First-principles data

PBEsol run on ordered Sn0.5Si0.5O2 [Cmmm, orthorhombic] finished: calculated direct band gap = 2.143 eV
SevenNet-0 (machine-learned potential) run on Na2MnZnSb2 [P-4m2, tetragonal] finished: G_VRH = 7.18 GPa, aggregate Young's modulus Y (VRH) = 19.54 GPa
WC run on LiCo6P4 [P-6m2] finished: D(E) averaged from about 0.4 eV below to about 0.4 eV above EF = 0.593 states/eV per atom
PET-MAD-S 1.6 (machine-learned potential) run on NaAs [P4/mmm, tetragonal] finished: volume = 20.0 Å3/atom
PET-MAD-S 1.6 (machine-learned potential) run on NiCu4 [C2/m, monoclinic], (100) biaxial strain, ε = +0.5% finished: volume = 11.3 Å3/atom
LDA run on ZrNbSiN [R3m, rhombohedral] finished: volume = 14.2 Å3/atom
MEAM (force field) run on copper, (001) biaxial strain, ε = +0.8% finished: E_strained − E_unstrained = 0.561 meV per atom, average of the two in-plane principal stresses (tension taken as positive) = 0.937 GPa
PBEsol run on FeCo2 [P-3m1] finished: volume = 10.7 Å3/atom